Relaxed structures from a DFT study of an adlayer of CH3CH(CH2)CH3 on Al-terminated Ni2Al3(10-11)

They can include metastable forms and reference structures, such as a clean host or a free molecule. Learned potentials proposed many of the starting structures, and made any amorphous part.

A slab (Al60C4H9Ni30), relaxed in rev-vdW-DF2 with the first 50 atoms held:
103
Lattice="11.7163 0 0 -5.5533 10.3166 0 0 0 27.5" pbc="T T F"
Al 5.361 1.13 6
Al 1.908 3.193 6
Al -1.546 5.256 6
Al 6.716 7.32 6
Al 3.262 9.383 6
Al 2.685 0.572 6.108
Al 8.154 1.882 6.054
Al -0.769 2.635 6.108
Al 4.7 3.946 6.054
Al 7.493 4.698 6.108
Al 1.246 6.009 6.054
Al 4.039 6.762 6.108
Al -2.208 8.072 6.054
Al 0.585 8.825 6.108
Al 6.055 10.136 6.054
Ni 9.837 0.777 7.418
Ni 6.383 2.841 7.418
Ni 2.929 4.904 7.418
Ni -0.524 6.967 7.418
Ni -3.978 9.031 7.418
Ni 7.162 0.221 7.528
Ni 3.708 2.284 7.528
Ni 0.254 4.348 7.528
Ni -3.2 6.411 7.528
Ni 5.063 8.474 7.528
Al 2.598 0.427 8.839
Al -0.856 2.49 8.839
Al 7.407 4.553 8.839
Al 3.953 6.617 8.839
Al 0.499 8.68 8.839
Al 5.391 1.179 8.892
Al 8.184 1.932 8.946
Al 1.937 3.243 8.892
Al 4.73 3.995 8.946
Al -1.517 5.306 8.892
Al 1.276 6.059 8.946
Al 6.746 7.369 8.892
Al -2.178 8.122 8.946
Al 3.292 9.433 8.892
Al 6.085 10.185 8.946
Ni 7.074 0.074 10.257
Ni 3.62 2.138 10.257
Ni 0.166 4.201 10.257
Ni -3.287 6.264 10.257
Ni 4.975 8.328 10.257
Ni 0.945 1.582 10.366
Ni 9.207 3.645 10.366
Ni 5.753 5.708 10.366
Ni 2.299 7.771 10.366
Ni -1.155 9.835 10.366
Al 8.114 1.797 11.639
Al 4.665 3.86 11.635
Al -2.265 8.001 11.636
Al 6 10.063 11.632
Al 2.605 0.456 11.723
Al 1.985 3.285 11.742
Al 7.427 4.567 11.716
Al -1.501 5.369 11.739
Al 1.195 5.921 11.654
Al 3.968 6.638 11.708
Al 0.51 8.707 11.711
Al 5.417 1.216 11.772
Al -0.817 2.554 11.784
Al 6.764 7.409 11.776
Al 3.315 9.47 11.757
Ni 9.872 0.845 13.232
Ni 0.805 1.398 13.232
Ni 9.114 3.428 13.241
Ni 2.982 4.994 13.246
Ni 5.646 5.512 13.209
Ni -0.467 7.055 13.246
Ni 2.187 7.585 13.208
Ni -1.28 9.645 13.215
Ni 6.423 2.921 13.269
Ni -3.924 9.102 13.27
Al 7.969 1.587 14.412
Al 1.817 3.217 14.412
Al 4.495 3.64 14.398
Al 7.568 4.767 14.449
Al -1.472 5.181 14.404
Al -2.379 7.736 14.398
Al 5.871 9.825 14.382
Al 2.702 0.664 14.469
Al 5.334 1.107 14.48
Al 1.107 5.769 14.458
Al 4.085 6.827 14.461
Al 6.708 7.285 14.487
Al 0.619 8.896 14.466
Al 3.245 9.363 14.451
Al -0.836 2.506 14.749
H 8.569 1.928 16.458
C -0.989 2.168 16.742
H -0.478 1.2 16.91
H 9.036 4.286 17.209
C 9.302 2.119 17.305
H -0.393 2.918 17.291
H 3.761 10.311 17.795
C 8.879 3.454 17.914
H 7.816 3.448 18.205
C 9.082 0.958 18.276
H 8.04 0.921 18.633
H 9.48 3.662 18.814
H 9.745 1.068 19.149

A slab (Al60C4H9Ni30), relaxed in rev-vdW-DF2 with the first 50 atoms held:
103
Lattice="11.7163 0 0 -5.5533 10.3166 0 0 0 27.5" pbc="T T F"
Al 5.361 1.13 6
Al 1.908 3.193 6
Al -1.546 5.256 6
Al 6.716 7.32 6
Al 3.262 9.383 6
Al 2.685 0.572 6.108
Al 8.154 1.882 6.054
Al -0.769 2.635 6.108
Al 4.7 3.946 6.054
Al 7.493 4.698 6.108
Al 1.246 6.009 6.054
Al 4.039 6.762 6.108
Al -2.208 8.072 6.054
Al 0.585 8.825 6.108
Al 6.055 10.136 6.054
Ni 9.837 0.777 7.418
Ni 6.383 2.841 7.418
Ni 2.929 4.904 7.418
Ni -0.524 6.967 7.418
Ni -3.978 9.031 7.418
Ni 7.162 0.221 7.528
Ni 3.708 2.284 7.528
Ni 0.254 4.348 7.528
Ni -3.2 6.411 7.528
Ni 5.063 8.474 7.528
Al 2.598 0.427 8.839
Al -0.856 2.49 8.839
Al 7.407 4.553 8.839
Al 3.953 6.617 8.839
Al 0.499 8.68 8.839
Al 5.391 1.179 8.892
Al 8.184 1.932 8.946
Al 1.937 3.243 8.892
Al 4.73 3.995 8.946
Al -1.517 5.306 8.892
Al 1.276 6.059 8.946
Al 6.746 7.369 8.892
Al -2.178 8.122 8.946
Al 3.292 9.433 8.892
Al 6.085 10.185 8.946
Ni 7.074 0.074 10.257
Ni 3.62 2.138 10.257
Ni 0.166 4.201 10.257
Ni -3.287 6.264 10.257
Ni 4.975 8.328 10.257
Ni 0.945 1.582 10.366
Ni 9.207 3.645 10.366
Ni 5.753 5.708 10.366
Ni 2.299 7.771 10.366
Ni -1.155 9.835 10.366
Al 4.644 3.874 11.634
Al 1.19 5.935 11.633
Al -2.245 7.99 11.63
Al 6.02 10.05 11.635
Al 2.62 0.442 11.718
Al 5.405 1.241 11.743
Al 8.1 1.795 11.655
Al -0.84 2.512 11.709
Al 7.416 4.578 11.71
Al 3.96 6.646 11.722
Al 3.34 9.477 11.735
Al 1.956 3.282 11.773
Al -1.496 5.342 11.762
Al 6.772 7.404 11.773
Al 0.538 8.749 11.792
Ni 9.887 0.868 13.244
Ni 0.839 1.385 13.208
Ni 6.44 2.927 13.248
Ni 9.095 3.458 13.208
Ni 5.624 5.519 13.216
Ni -0.487 7.029 13.241
Ni 2.153 7.589 13.227
Ni -1.25 9.612 13.248
Ni 2.985 4.974 13.266
Ni -3.942 9.114 13.266
Al 5.444 1.043 14.412
Al 4.526 3.603 14.395
Al 1.074 5.699 14.389
Al -2.414 7.747 14.375
Al 3.155 9.413 14.399
Al 5.845 9.835 14.399
Al 2.763 0.642 14.454
Al 8.018 1.65 14.463
Al -0.725 2.691 14.464
Al 1.897 3.159 14.483
Al 7.529 4.779 14.46
Al -1.553 5.224 14.461
Al 4.047 6.855 14.468
Al 6.672 7.304 14.481
Al 0.493 8.665 14.784
H -2.15 8.808 16.642
C 0.603 8.427 16.795
H 1.569 7.905 16.945
H -0.74 6.739 16.988
H 0.736 9.424 17.258
C -0.502 7.669 17.547
C -1.784 8.496 17.64
H -2.598 7.942 18.133
H -1.605 9.428 18.203
H 0.849 6.608 18.894
C -0.045 7.248 18.948
H -0.833 6.689 19.478
H 0.212 8.133 19.552

A slab (Al60C4H9Ni30), relaxed in rev-vdW-DF2 with the first 50 atoms held:
103
Lattice="11.7163 0 0 -5.5533 10.3166 0 0 0 27.5" pbc="T T F"
Al 5.361 1.13 6
Al 1.908 3.193 6
Al -1.546 5.256 6
Al 6.716 7.32 6
Al 3.262 9.383 6
Al 2.685 0.572 6.108
Al 8.154 1.882 6.054
Al -0.769 2.635 6.108
Al 4.7 3.946 6.054
Al 7.493 4.698 6.108
Al 1.246 6.009 6.054
Al 4.039 6.762 6.108
Al -2.208 8.072 6.054
Al 0.585 8.825 6.108
Al 6.055 10.136 6.054
Ni 9.837 0.777 7.418
Ni 6.383 2.841 7.418
Ni 2.929 4.904 7.418
Ni -0.524 6.967 7.418
Ni -3.978 9.031 7.418
Ni 7.162 0.221 7.528
Ni 3.708 2.284 7.528
Ni 0.254 4.348 7.528
Ni -3.2 6.411 7.528
Ni 5.063 8.474 7.528
Al 2.598 0.427 8.839
Al -0.856 2.49 8.839
Al 7.407 4.553 8.839
Al 3.953 6.617 8.839
Al 0.499 8.68 8.839
Al 5.391 1.179 8.892
Al 8.184 1.932 8.946
Al 1.937 3.243 8.892
Al 4.73 3.995 8.946
Al -1.517 5.306 8.892
Al 1.276 6.059 8.946
Al 6.746 7.369 8.892
Al -2.178 8.122 8.946
Al 3.292 9.433 8.892
Al 6.085 10.185 8.946
Ni 7.074 0.074 10.257
Ni 3.62 2.138 10.257
Ni 0.166 4.201 10.257
Ni -3.287 6.264 10.257
Ni 4.975 8.328 10.257
Ni 0.945 1.582 10.366
Ni 9.207 3.645 10.366
Ni 5.753 5.708 10.366
Ni 2.299 7.771 10.366
Ni -1.155 9.835 10.366
Al 4.642 3.874 11.635
Al 1.19 5.933 11.639
Al -2.245 7.989 11.633
Al 6.02 10.052 11.636
Al 2.621 0.447 11.723
Al 5.406 1.241 11.741
Al 8.101 1.795 11.654
Al -0.838 2.513 11.711
Al 7.418 4.577 11.708
Al 3.956 6.641 11.716
Al 3.34 9.476 11.738
Al 1.957 3.282 11.772
Al -1.495 5.344 11.758
Al 6.772 7.404 11.776
Al 0.537 8.745 11.784
Ni 9.887 0.87 13.246
Ni 0.838 1.381 13.215
Ni 6.438 2.93 13.246
Ni 9.096 3.458 13.208
Ni 5.631 5.52 13.209
Ni -0.481 7.03 13.233
Ni 2.153 7.587 13.241
Ni -1.25 9.625 13.232
Ni 2.981 4.977 13.269
Ni -3.941 9.112 13.27
Al 5.425 1.062 14.412
Al 4.529 3.62 14.398
Al 1.075 5.707 14.413
Al 4.065 6.86 14.448
Al -2.394 7.763 14.382
Al 3.16 9.414 14.403
Al 5.84 9.825 14.398
Al 2.758 0.631 14.469
Al 8.009 1.646 14.458
Al -0.723 2.698 14.467
Al 1.901 3.158 14.48
Al 7.529 4.77 14.461
Al -1.555 5.232 14.452
Al 6.689 7.296 14.487
Al 0.504 8.706 14.749
H 1.102 6.403 16.466
C 0.278 8.414 16.742
H -0.817 8.394 16.907
H 2.951 7.948 17.2
C 0.921 7.143 17.309
H 0.647 9.299 17.289
H -0.946 6.137 17.816
C 2.298 7.416 17.912
H 2.804 6.483 18.208
C 0.014 6.399 18.29
H 0.483 5.47 18.651
H 2.196 8.051 18.807
H -0.203 7.039 19.16

A slab (Al60C4H9Ni30), relaxed in rev-vdW-DF2 with the first 50 atoms held:
103
Lattice="11.7163 0 0 -5.5533 10.3166 0 0 0 27.5" pbc="T T F"
Al 5.361 1.13 6
Al 1.908 3.193 6
Al -1.546 5.256 6
Al 6.716 7.32 6
Al 3.262 9.383 6
Al 2.685 0.572 6.108
Al 8.154 1.882 6.054
Al -0.769 2.635 6.108
Al 4.7 3.946 6.054
Al 7.493 4.698 6.108
Al 1.246 6.009 6.054
Al 4.039 6.762 6.108
Al -2.208 8.072 6.054
Al 0.585 8.825 6.108
Al 6.055 10.136 6.054
Ni 9.837 0.777 7.418
Ni 6.383 2.841 7.418
Ni 2.929 4.904 7.418
Ni -0.524 6.967 7.418
Ni -3.978 9.031 7.418
Ni 7.162 0.221 7.528
Ni 3.708 2.284 7.528
Ni 0.254 4.348 7.528
Ni -3.2 6.411 7.528
Ni 5.063 8.474 7.528
Al 2.598 0.427 8.839
Al -0.856 2.49 8.839
Al 7.407 4.553 8.839
Al 3.953 6.617 8.839
Al 0.499 8.68 8.839
Al 5.391 1.179 8.892
Al 8.184 1.932 8.946
Al 1.937 3.243 8.892
Al 4.73 3.995 8.946
Al -1.517 5.306 8.892
Al 1.276 6.059 8.946
Al 6.746 7.369 8.892
Al -2.178 8.122 8.946
Al 3.292 9.433 8.892
Al 6.085 10.185 8.946
Ni 7.074 0.074 10.257
Ni 3.62 2.138 10.257
Ni 0.166 4.201 10.257
Ni -3.287 6.264 10.257
Ni 4.975 8.328 10.257
Ni 0.945 1.582 10.366
Ni 9.207 3.645 10.366
Ni 5.753 5.708 10.366
Ni 2.299 7.771 10.366
Ni -1.155 9.835 10.366
Al 8.115 1.798 11.634
Al 4.665 3.862 11.635
Al -2.268 8.002 11.637
Al 5.999 10.063 11.631
Al 2.601 0.453 11.717
Al 1.985 3.285 11.742
Al 7.431 4.574 11.724
Al -1.498 5.371 11.73
Al 1.197 5.921 11.655
Al 3.969 6.637 11.709
Al 0.511 8.705 11.708
Al 5.417 1.215 11.772
Al -0.815 2.558 11.79
Al 6.763 7.41 11.773
Al 3.313 9.467 11.763
Ni 9.873 0.84 13.233
Ni 0.796 1.394 13.247
Ni 9.115 3.428 13.24
Ni 2.98 4.996 13.245
Ni 5.649 5.507 13.215
Ni -0.469 7.057 13.242
Ni 2.187 7.584 13.212
Ni -1.277 9.65 13.209
Ni 6.418 2.922 13.265
Ni -3.925 9.104 13.266
Al 7.963 1.581 14.391
Al 1.801 3.224 14.412
Al 4.484 3.635 14.397
Al -1.481 5.19 14.392
Al -2.372 7.754 14.402
Al 5.865 9.81 14.382
Al 2.71 0.672 14.453
Al 5.335 1.108 14.482
Al 7.566 4.747 14.474
Al 1.101 5.771 14.46
Al 4.092 6.83 14.458
Al 6.723 7.276 14.481
Al 0.616 8.894 14.462
Al 3.24 9.363 14.464
Al -0.859 2.484 14.766
H 0.549 0.212 16.649
C -1.029 2.515 16.782
H -1.335 3.55 17.026
H 9.827 1.876 17.068
H 1.097 2.59 17.182
C 0.189 2.134 17.636
C 0.4 0.622 17.668
H 11.24 0.112 18.102
H 1.289 0.34 18.254
C 0.076 2.681 19.064
H -0.023 3.776 19.057
H -0.814 2.266 19.566
H 0.959 2.421 19.669

A slab (Al60C4H9Ni30), relaxed in rev-vdW-DF2 with the first 50 atoms held:
103
Lattice="11.7163 0 0 -5.5533 10.3166 0 0 0 27.5" pbc="T T F"
Al 5.361 1.13 6
Al 1.908 3.193 6
Al -1.546 5.256 6
Al 6.716 7.32 6
Al 3.262 9.383 6
Al 2.685 0.572 6.108
Al 8.154 1.882 6.054
Al -0.769 2.635 6.108
Al 4.7 3.946 6.054
Al 7.493 4.698 6.108
Al 1.246 6.009 6.054
Al 4.039 6.762 6.108
Al -2.208 8.072 6.054
Al 0.585 8.825 6.108
Al 6.055 10.136 6.054
Ni 9.837 0.777 7.418
Ni 6.383 2.841 7.418
Ni 2.929 4.904 7.418
Ni -0.524 6.967 7.418
Ni -3.978 9.031 7.418
Ni 7.162 0.221 7.528
Ni 3.708 2.284 7.528
Ni 0.254 4.348 7.528
Ni -3.2 6.411 7.528
Ni 5.063 8.474 7.528
Al 2.598 0.427 8.839
Al -0.856 2.49 8.839
Al 7.407 4.553 8.839
Al 3.953 6.617 8.839
Al 0.499 8.68 8.839
Al 5.391 1.179 8.892
Al 8.184 1.932 8.946
Al 1.937 3.243 8.892
Al 4.73 3.995 8.946
Al -1.517 5.306 8.892
Al 1.276 6.059 8.946
Al 6.746 7.369 8.892
Al -2.178 8.122 8.946
Al 3.292 9.433 8.892
Al 6.085 10.185 8.946
Ni 7.074 0.074 10.257
Ni 3.62 2.138 10.257
Ni 0.166 4.201 10.257
Ni -3.287 6.264 10.257
Ni 4.975 8.328 10.257
Ni 0.945 1.582 10.366
Ni 9.207 3.645 10.366
Ni 5.753 5.708 10.366
Ni 2.299 7.771 10.366
Ni -1.155 9.835 10.366
Al 8.12 1.798 11.635
Al 1.189 5.938 11.636
Al -2.262 7.999 11.631
Al 6.016 10.052 11.634
Al 5.44 1.223 11.737
Al -0.832 2.509 11.724
Al 1.953 3.307 11.736
Al 4.65 3.859 11.652
Al 7.424 4.574 11.709
Al 3.962 6.64 11.709
Al 0.506 8.71 11.724
Al 2.637 0.494 11.787
Al -1.498 5.346 11.774
Al 6.767 7.407 11.761
Al 3.319 9.467 11.773
Ni 0.849 1.364 13.239
Ni 6.438 2.93 13.244
Ni 9.104 3.445 13.213
Ni 2.986 4.989 13.248
Ni 5.645 5.523 13.207
Ni 2.172 7.583 13.216
Ni -3.939 9.096 13.232
Ni -1.298 9.651 13.232
Ni 9.875 0.857 13.269
Ni -0.469 7.036 13.269
Al 5.266 1.156 14.404
Al 7.945 1.578 14.401
Al 1.983 3.112 14.401
Al 4.564 3.708 14.449
Al 1.078 5.673 14.4
Al -2.386 7.758 14.383
Al 5.865 9.827 14.391
Al -0.694 2.692 14.47
Al 7.541 4.76 14.462
Al -1.549 5.216 14.485
Al 4.074 6.833 14.46
Al 6.705 7.297 14.461
Al 0.597 8.916 14.471
Al 3.227 9.362 14.482
Al 2.603 0.438 14.761
C 2.627 0.069 16.748
H -2.664 9.308 16.806
H 4.519 1.077 17.063
H 1.598 0.134 17.156
H 2.696 2.806 17.156
C 3.59 0.868 17.641
C 2.99 2.216 18.041
H 3.702 2.819 18.625
H -1.05 9.448 18.599
H 2.084 2.066 18.653
C 4.011 0.074 18.883
H 4.711 0.649 19.51
H -2.422 10.14 19.497

A slab (Al60C8H18Ni30), relaxed in rev-vdW-DF2 with the first 50 atoms held:
116
Lattice="11.7163 0 0 -5.5533 10.3166 0 0 0 27.5" pbc="T T F"
Al 5.361 1.13 6
Al 1.908 3.193 6
Al -1.546 5.256 6
Al 6.716 7.32 6
Al 3.262 9.383 6
Al 2.685 0.572 6.108
Al 8.154 1.882 6.054
Al -0.769 2.635 6.108
Al 4.7 3.946 6.054
Al 7.493 4.698 6.108
Al 1.246 6.009 6.054
Al 4.039 6.762 6.108
Al -2.208 8.072 6.054
Al 0.585 8.825 6.108
Al 6.055 10.136 6.054
Ni 9.837 0.777 7.418
Ni 6.383 2.841 7.418
Ni 2.929 4.904 7.418
Ni -0.524 6.967 7.418
Ni -3.978 9.031 7.418
Ni 7.162 0.221 7.528
Ni 3.708 2.284 7.528
Ni 0.254 4.348 7.528
Ni -3.2 6.411 7.528
Ni 5.063 8.474 7.528
Al 2.598 0.427 8.839
Al -0.856 2.49 8.839
Al 7.407 4.553 8.839
Al 3.953 6.617 8.839
Al 0.499 8.68 8.839
Al 5.391 1.179 8.892
Al 8.184 1.932 8.946
Al 1.937 3.243 8.892
Al 4.73 3.995 8.946
Al -1.517 5.306 8.892
Al 1.276 6.059 8.946
Al 6.746 7.369 8.892
Al -2.178 8.122 8.946
Al 3.292 9.433 8.892
Al 6.085 10.185 8.946
Ni 7.074 0.074 10.257
Ni 3.62 2.138 10.257
Ni 0.166 4.201 10.257
Ni -3.287 6.264 10.257
Ni 4.975 8.328 10.257
Ni 0.945 1.582 10.366
Ni 9.207 3.645 10.366
Ni 5.753 5.708 10.366
Ni 2.299 7.771 10.366
Ni -1.155 9.835 10.366
Al 8.111 1.797 11.648
Al 4.657 3.873 11.631
Al 1.191 5.931 11.648
Al -2.252 8.002 11.63
Al 6.014 10.063 11.63
Al 2.616 0.458 11.733
Al 5.409 1.239 11.743
Al 1.981 3.286 11.743
Al 7.427 4.572 11.71
Al -1.502 5.368 11.73
Al 3.96 6.644 11.71
Al 3.339 9.474 11.73
Al -0.812 2.556 11.783
Al 6.767 7.405 11.78
Al 0.536 8.75 11.783
Ni 9.875 0.859 13.218
Ni 0.811 1.385 13.239
Ni 6.428 2.933 13.242
Ni 9.111 3.427 13.244
Ni 2.989 4.987 13.242
Ni 5.638 5.516 13.206
Ni -0.47 7.04 13.218
Ni 2.153 7.584 13.244
Ni -1.265 9.624 13.238
Ni -3.936 9.102 13.269
Al 5.393 1.074 14.415
Al 7.978 1.62 14.441
Al 1.843 3.194 14.415
Al 4.503 3.616 14.388
Al 7.559 4.77 14.442
Al -1.479 5.184 14.386
Al 1.099 5.73 14.441
Al 4.071 6.853 14.442
Al -2.393 7.72 14.37
Al 3.166 9.408 14.386
Al 5.832 9.806 14.37
Al 2.727 0.643 14.477
Al 6.695 7.286 14.498
Al -0.819 2.516 14.743
Al 0.504 8.725 14.743
H 8.584 1.966 16.468
H 1.109 6.427 16.471
C -0.971 2.199 16.741
C 0.294 8.443 16.741
H -0.46 1.232 16.916
H -0.799 8.436 16.915
H 9.046 4.321 17.203
H 2.967 7.949 17.203
C 9.322 2.157 17.311
H -0.372 2.956 17.278
C 0.929 7.17 17.313
H 0.676 9.329 17.278
H 9.341 0.035 17.806
H -0.949 6.185 17.811
C 8.902 3.494 17.918
C 2.306 7.433 17.919
H 7.844 3.486 18.223
H 2.8 6.497 18.225
C 9.101 0.999 18.284
C 0.013 6.43 18.287
H 8.058 0.957 18.636
H 0.47 5.492 18.642
H 9.516 3.713 18.807
H 2.209 8.078 18.807
H 9.759 1.112 19.161
H -0.197 7.065 19.163

A slab (Al60C8H18Ni30), relaxed in rev-vdW-DF2 with the first 50 atoms held:
116
Lattice="11.7163 0 0 -5.5533 10.3166 0 0 0 27.5" pbc="T T F"
Al 5.361 1.13 6
Al 1.908 3.193 6
Al -1.546 5.256 6
Al 6.716 7.32 6
Al 3.262 9.383 6
Al 2.685 0.572 6.108
Al 8.154 1.882 6.054
Al -0.769 2.635 6.108
Al 4.7 3.946 6.054
Al 7.493 4.698 6.108
Al 1.246 6.009 6.054
Al 4.039 6.762 6.108
Al -2.208 8.072 6.054
Al 0.585 8.825 6.108
Al 6.055 10.136 6.054
Ni 9.837 0.777 7.418
Ni 6.383 2.841 7.418
Ni 2.929 4.904 7.418
Ni -0.524 6.967 7.418
Ni -3.978 9.031 7.418
Ni 7.162 0.221 7.528
Ni 3.708 2.284 7.528
Ni 0.254 4.348 7.528
Ni -3.2 6.411 7.528
Ni 5.063 8.474 7.528
Al 2.598 0.427 8.839
Al -0.856 2.49 8.839
Al 7.407 4.553 8.839
Al 3.953 6.617 8.839
Al 0.499 8.68 8.839
Al 5.391 1.179 8.892
Al 8.184 1.932 8.946
Al 1.937 3.243 8.892
Al 4.73 3.995 8.946
Al -1.517 5.306 8.892
Al 1.276 6.059 8.946
Al 6.746 7.369 8.892
Al -2.178 8.122 8.946
Al 3.292 9.433 8.892
Al 6.085 10.185 8.946
Ni 7.074 0.074 10.257
Ni 3.62 2.138 10.257
Ni 0.166 4.201 10.257
Ni -3.287 6.264 10.257
Ni 4.975 8.328 10.257
Ni 0.945 1.582 10.366
Ni 9.207 3.645 10.366
Ni 5.753 5.708 10.366
Ni 2.299 7.771 10.366
Ni -1.155 9.835 10.366
Al 8.097 1.806 11.648
Al 4.655 3.875 11.629
Al 1.203 5.933 11.636
Al -2.248 7.988 11.643
Al 6.012 10.064 11.631
Al 2.621 0.451 11.716
Al 5.405 1.24 11.732
Al -0.847 2.519 11.712
Al -1.472 5.349 11.731
Al 3.967 6.643 11.727
Al 6.764 7.427 11.746
Al 3.336 9.478 11.738
Al 1.96 3.279 11.777
Al 7.445 4.622 11.781
Al 0.543 8.746 11.782
Ni 9.895 0.863 13.242
Ni 0.831 1.386 13.212
Ni 6.434 2.915 13.216
Ni 9.062 3.458 13.245
Ni 5.649 5.5 13.234
Ni -0.479 7.045 13.215
Ni 2.161 7.574 13.247
Ni -3.935 9.124 13.242
Ni -1.252 9.624 13.233
Ni 2.97 4.978 13.268
Al 5.417 1.066 14.393
Al 8 1.606 14.439
Al -0.737 2.724 14.447
Al 4.516 3.604 14.37
Al -1.631 5.278 14.391
Al 1.036 5.691 14.402
Al 6.746 7.266 14.423
Al -2.38 7.802 14.418
Al 3.188 9.39 14.405
Al 5.852 9.804 14.388
Al 2.75 0.635 14.461
Al 1.887 3.161 14.49
Al 4.088 6.837 14.459
Al 7.414 4.595 14.742
Al 0.522 8.717 14.74
H 8.042 2.299 16.467
H 1.058 6.421 16.506
C 7.187 4.298 16.736
C 0.26 8.444 16.731
H 6.091 4.264 16.895
H -0.839 8.417 16.875
H -1.851 3.859 17.206
H 2.933 7.974 17.172
C 7.843 3.036 17.308
H 7.54 5.189 17.285
C 0.9 7.185 17.328
H 0.607 9.338 17.279
H 5.988 2.001 17.797
C 9.213 3.327 17.919
H -0.976 6.232 17.898
C 2.284 7.469 17.907
H 9.725 2.402 18.225
H 2.789 6.544 18.228
C 6.94 2.276 18.279
C -0.003 6.487 18.346
H 7.421 1.352 18.641
H 0.454 5.558 18.726
H 9.1 3.969 18.808
H 2.195 8.133 18.782
H 6.705 2.908 19.151
H -0.191 7.155 19.203

A slab (Al60C8H18Ni30), relaxed in rev-vdW-DF2 with the first 50 atoms held:
116
Lattice="11.7163 0 0 -5.5533 10.3166 0 0 0 27.5" pbc="T T F"
Al 5.361 1.13 6
Al 1.908 3.193 6
Al -1.546 5.256 6
Al 6.716 7.32 6
Al 3.262 9.383 6
Al 2.685 0.572 6.108
Al 8.154 1.882 6.054
Al -0.769 2.635 6.108
Al 4.7 3.946 6.054
Al 7.493 4.698 6.108
Al 1.246 6.009 6.054
Al 4.039 6.762 6.108
Al -2.208 8.072 6.054
Al 0.585 8.825 6.108
Al 6.055 10.136 6.054
Ni 9.837 0.777 7.418
Ni 6.383 2.841 7.418
Ni 2.929 4.904 7.418
Ni -0.524 6.967 7.418
Ni -3.978 9.031 7.418
Ni 7.162 0.221 7.528
Ni 3.708 2.284 7.528
Ni 0.254 4.348 7.528
Ni -3.2 6.411 7.528
Ni 5.063 8.474 7.528
Al 2.598 0.427 8.839
Al -0.856 2.49 8.839
Al 7.407 4.553 8.839
Al 3.953 6.617 8.839
Al 0.499 8.68 8.839
Al 5.391 1.179 8.892
Al 8.184 1.932 8.946
Al 1.937 3.243 8.892
Al 4.73 3.995 8.946
Al -1.517 5.306 8.892
Al 1.276 6.059 8.946
Al 6.746 7.369 8.892
Al -2.178 8.122 8.946
Al 3.292 9.433 8.892
Al 6.085 10.185 8.946
Ni 7.074 0.074 10.257
Ni 3.62 2.138 10.257
Ni 0.166 4.201 10.257
Ni -3.287 6.264 10.257
Ni 4.975 8.328 10.257
Ni 0.945 1.582 10.366
Ni 9.207 3.645 10.366
Ni 5.753 5.708 10.366
Ni 2.299 7.771 10.366
Ni -1.155 9.835 10.366
Al 8.112 1.811 11.624
Al 4.675 3.86 11.634
Al 1.207 5.922 11.649
Al -2.266 7.996 11.649
Al 5.991 10.073 11.634
Al 2.602 0.456 11.71
Al 1.987 3.285 11.738
Al -1.477 5.372 11.717
Al 3.977 6.634 11.71
Al 6.759 7.433 11.738
Al 0.513 8.704 11.702
Al 5.418 1.211 11.765
Al -0.823 2.567 11.797
Al 7.459 4.619 11.797
Al 3.307 9.471 11.765
Ni 9.886 0.833 13.234
Ni 0.792 1.398 13.239
Ni 6.41 2.91 13.234
Ni 2.973 4.998 13.242
Ni 5.664 5.486 13.239
Ni -0.466 7.066 13.229
Ni 2.191 7.577 13.211
Ni -3.916 9.114 13.242
Ni -1.275 9.648 13.211
Ni 9.082 3.436 13.257
Al 2.703 0.67 14.445
Al 7.954 1.547 14.352
Al 1.804 3.221 14.403
Al 4.482 3.643 14.401
Al -1.562 5.231 14.372
Al 1.068 5.752 14.441
Al 4.117 6.825 14.444
Al 6.79 7.242 14.402
Al -2.349 7.794 14.441
Al 5.891 9.799 14.401
Al 5.325 1.116 14.465
Al 0.631 8.902 14.453
Al 3.267 9.345 14.465
Al -0.871 2.528 14.756
Al 7.448 4.558 14.757
H -0.107 0.243 16.434
H 5.072 4.156 16.437
C -1.041 2.199 16.749
C 7.238 4.249 16.749
H 9.587 2.117 16.934
H 7.673 3.248 16.93
H 1.655 1.871 17.197
H 5.687 6.479 17.191
C -0.328 0.954 17.291
H -0.711 3.095 17.303
C 5.804 4.298 17.293
H 7.877 4.957 17.305
H 5.672 2.18 17.795
H 4.025 10.16 17.785
C 1.034 1.29 17.898
C 5.464 5.66 17.895
H 1.592 0.381 18.175
H 4.4 5.729 18.172
C 10.525 0.145 18.261
C 5.496 3.16 18.267
H 4.449 3.192 18.609
H 5.489 9.55 18.601
H 0.898 1.9 18.806
H 6.068 5.829 18.802
H 10.279 0.754 19.145
H 6.152 3.231 19.15
